Simulation summary

Calculations on ZrNi2Si6 in Immm, No. 71 with mBEEF yield a DOS near E_F (about ±0.4 eV) of 0.382 states/eV per atom. With DFT-PBEsol, we obtain for Au6Cu2Ga in C2/m, No. 12 a DOS near E_F (about ±0.4 eV) of 0.290 states/eV per atom.